IrRh2Co4 (Imm2) by hybrid DFT (HSE06) (remark: doubtful: it includes the strain energy of another functional's geometry) => energy of mixing from Ir3Co4 and Rh3Co4 in the Imm2 structure 10.02 meV/atom